Computed values

| formula | system | theory | remark | result |
|---|---|---|---|---|
| a-In-Zn-O (cation ratio In:Zn = 5:1) | O atom (neighbours In at 2.06 Å (which has 6 O), In at 2.07 Å (5 O), In at 2.13 Å (5 O)), defect-free, quenched sample 6, 1 eV broadening, energy scale calibrated to ZnO's measured peak | LAK with a full core hole on r2SCAN geometries | not checked against measurements; a learned potential made the glass | σ_peak (O K-edge absorption, 1st of 3 peaks) 0.87 Mb; O K-edge XANES peak height (absolute cross section, 2nd of 3 peaks) 0.73 Mb; σ_abs at the 3rd of 3 O K-edge peaks 0.65 Mb |
| amorphous indium gallium zinc oxide with an atomic ratio of In:Ga:Zn = 2:3:1 | O atom (neighbours Ga at 1.90 Å (which has 5 O), In at 2.16 Å (5 O), In at 2.17 Å (6 O); 3.92 Å from the defect) at an O vacancy (charge 0; the missing O was bonded to 1 In and 2 Ga; nearest metals Ga at 1.4 Å, Ga at 1.7 Å, In at 2.3 Å, Ga at 3.5 Å and Zn at 3.6 Å), 1 eV broadening, energy scale calibrated to ZnO's measured peak | r2SCAN with a full core hole | not checked against measurements; a learned potential made the glass | σ_peak (O K-edge absorption, 1st of 3 peaks) 1.15 Mb; O K-edge XANES peak height (absolute cross section, 2nd of 3 peaks) 0.75 Mb; σ_abs at the 3rd of 3 O K-edge peaks 0.51 Mb |
| InGaZnO₄ (amorphous, low density, 4.75 g/cm³) | O atom (neighbours Ga at 1.85 Å (which has 4 O), In at 2.11 Å (5 O), In at 2.12 Å (6 O)), defect-free, quenched sample 8, 1 eV broadening, energy scale calibrated to ZnO's measured peak | r2SCAN with a full core hole | not checked against measurements; a learned potential made the glass | σ_peak (O K-edge absorption, 1st of 3 peaks) 0.96 Mb; O K-edge XANES peak height (absolute cross section, 2nd of 3 peaks) 0.85 Mb; σ_abs at the 3rd of 3 O K-edge peaks 0.47 Mb |
| amorphous In-Ga oxide (In:Ga = 2:1) | O atom (neighbours Ga at 1.92 Å (which has 6 O), Ga at 1.97 Å (5 O), In at 2.06 Å (5 O); 2.52 Å from the defect) at an O vacancy (charge 0; the missing O was bonded to 2 In and 1 Ga; nearest metals Ga at 1.5 Å, In at 1.9 Å, In at 2.4 Å, In at 3.2 Å and Ga at 3.3 Å), 1 eV broadening, energy scale calibrated to ZnO's measured peak | r2SCAN with a full core hole | not checked against measurements; a learned potential made the glass | σ_peak (O K-edge absorption, 1st of 3 peaks) 0.95 Mb; O K-edge XANES peak height (absolute cross section, 2nd of 3 peaks) 0.71 Mb; σ_abs at the 3rd of 3 O K-edge peaks 0.83 Mb |
| amorphous Ga-Zn oxide (Ga:Zn = 1:5) | O atom (of a hydroxyl; neighbours Zn at 1.95 Å (which has 4 O), Zn at 2.00 Å (4 O); H at 0.983 Å; 0.98 Å from the defect) at interstitial H (charge +1; as a hydroxyl; nearest metals Zn at 2.4 Å, Zn at 2.6 Å, Zn at 3.1 Å, Ga at 3.1 Å and Zn at 3.1 Å), 1 eV broadening, energy scale calibrated to ZnO's measured peak | r2SCAN with a full core hole | not checked against measurements; a learned potential made the glass | σ_peak (O K-edge absorption, 1st of 2 peaks) 0.99 Mb; O K-edge XANES peak height (absolute cross section, 2nd of 2 peaks) 1.53 Mb |
| a-In-Zn-O (cation ratio In:Zn = 2:1) | O atom (neighbours Zn at 2.03 Å (which has 4 O), In at 2.14 Å (5 O), In at 2.25 Å (6 O), In at 2.29 Å (6 O); 2.67 Å from the defect) at an O vacancy (charge 0; the missing O was bonded to 3 In and 1 Zn; nearest metals In at 1.7 Å, In at 2.2 Å, Zn at 2.3 Å, In at 2.7 Å and Zn at 3.4 Å), 1 eV broadening, energy scale calibrated to ZnO's measured peak | r2SCAN with half a core hole | not checked against measurements; a learned potential made the glass; it may ionize in a larger cell | σ_peak (O K-edge absorption, 1st of 3 peaks) 1.06 Mb; O K-edge XANES peak height (absolute cross section, 2nd of 3 peaks) 1.08 Mb; σ_abs at the 3rd of 3 O K-edge peaks 0.91 Mb |
| amorphous indium gallium zinc oxide with an atomic ratio of In:Ga:Zn = 1:4:1 | O atom (neighbours Ga at 1.79 Å (which has 4 O), Ga at 1.88 Å (5 O), Ga at 2.21 Å (5 O); 3.57 Å from the defect) at an O vacancy (charge +2; the missing O was bonded to 1 In, 2 Ga and 1 Zn; nearest metals In at 2.4 Å, Ga at 2.5 Å, Zn at 2.7 Å, Ga at 2.8 Å and Zn at 3.2 Å), 1 eV broadening, energy scale calibrated to ZnO's measured peak | r2SCAN with a full core hole | not checked against measurements; a learned potential made the glass; includes a lasting rearrangement of the glass | σ_peak (O K-edge absorption, 1st of 3 peaks) 1.21 Mb; O K-edge XANES peak height (absolute cross section, 2nd of 3 peaks) 0.71 Mb; σ_abs at the 3rd of 3 O K-edge peaks 0.45 Mb |
| a-In-Zn-O (cation ratio In:Zn = 1:5) | O atom (neighbours Zn at 1.89 Å (which has 3 O), Zn at 1.94 Å (3 O), Zn at 1.99 Å (4 O), In at 2.23 Å (6 O); 3.45 Å from the defect) at an O vacancy (charge +2; the missing O was bonded to 4 Zn; nearest metals Zn at 2.1 Å, Zn at 2.5 Å, Zn at 2.6 Å, Zn at 2.7 Å and Zn at 3.7 Å), 1 eV broadening, energy scale calibrated to ZnO's measured peak | LAK with a full core hole on r2SCAN geometries | not checked against measurements; a learned potential made the glass; includes a lasting rearrangement of the glass | σ_peak (O K-edge absorption, 1st of 3 peaks) 0.93 Mb; O K-edge XANES peak height (absolute cross section, 2nd of 3 peaks) 0.92 Mb; σ_abs at the 3rd of 3 O K-edge peaks 0.53 Mb |
| amorphous indium gallium zinc oxide with an atomic ratio of In:Ga:Zn = 3:2:1 | O atom (neighbours Ga at 1.92 Å (which has 5 O), In at 2.09 Å (5 O), In at 2.16 Å (6 O), In at 2.47 Å (5 O); 3.69 Å from the defect) at an O vacancy (charge +2; the missing O was bonded to 2 In and 2 Ga; nearest metals In at 2.2 Å, Ga at 2.2 Å, Ga at 2.3 Å, In at 2.4 Å and In at 3.0 Å), 1 eV broadening, energy scale calibrated to ZnO's measured peak | r2SCAN with a full core hole | not checked against measurements; a learned potential made the glass; includes a lasting rearrangement of the glass | σ_peak (O K-edge absorption, 1st of 5 peaks) 0.64 Mb; O K-edge XANES peak height (absolute cross section, 2nd of 5 peaks) 0.99 Mb; σ_abs at the 3rd of 5 O K-edge peaks 1.05 Mb; O K-edge NEXAFS peak height (absolute cross section, 4th of 5 peaks) 0.32 Mb; O K-edge NEXAFS peak height (absolute cross section, 5th of 5 peaks) 0.39 Mb |
| amorphous Ga-Zn oxide (Ga:Zn = 1:2) | O atom (neighbours Ga at 1.81 Å (which has 4 O), Ga at 1.83 Å (4 O), Zn at 2.01 Å (4 O)), defect-free, quenched sample 3, 1 eV broadening, energy scale calibrated to ZnO's measured peak | LAK with a full core hole on r2SCAN geometries | not checked against measurements; a learned potential made the glass | peak photoabsorption cross section in the single-peaked O K-edge spectrum 1.11 Mb |